{"compound": "Ti2CN", "space_group": "I41/amd", "system": "chlorine trapped by the carbon vacancy, Cl, neighbour shell 6 Ti/5 N/7 C, one N sitting on an C site instead of its own", "method": "RPBE on rescaled r2SCAN geometries", "remark": "not checked against measurements; the lowest interstitial has a host atom off its site, which may take a high barrier to reach; in the undisturbed crystal it would dissolve less, bind to vacancies much more strongly and perhaps move faster; the small cell strains the interstitial, raising its energy; the lone vacancy reconstructs, with one N atom moved from its own site to a site of C", "binding energy Eb between the vacancy and the Cl interstitial (zero-point vibrations omitted, positive if binding is favourable) [eV]": 5.25, "zero-point-corrected vacancy binding energy E_bind of interstitial Cl (ZPE from r2SCAN, positive when binding is favorable) [eV]": 5.25}